First-principles data

Compound; Symmetry; Method; Remark; Mixing enthalpy with respect to Aem2 Cu2HgSiSe2Te2 and Aem2 Ag2HgSiSe2Te2 [meV per atom]
orthorhombic HgAgCuSiSe2Te2; Aem2, orthorhombic; r2SCAN+D3(BJ); doubtful: it includes the strain energy of another functional's geometry; -14.39